## rearranged form of amorphous SiO2 with F, one impact of a neutral 25 eV Ar atom, incident along the normal, on a line that passes 0.81 Å from F at the top and 1.47 Å from Si 1.3 Å below the top, slab at 0 K, depths below the host's highest atom, negative above it
r2SCAN molecular dynamics results
remark: one trajectory, not a mean; a learned potential made the glass
depth of the projectile (at 37.2 fs): -0.12 Å
depth of the projectile (at 47.2 fs): 0.39 Å
depth of the projectile (at 98.4 fs): 2.85 Å
depth of the projectile (at 235.2 fs): 3.19 Å
depth of the projectile (at 352 fs): 1.00 Å
depth of the projectile (at 522.2 fs): -1.98 Å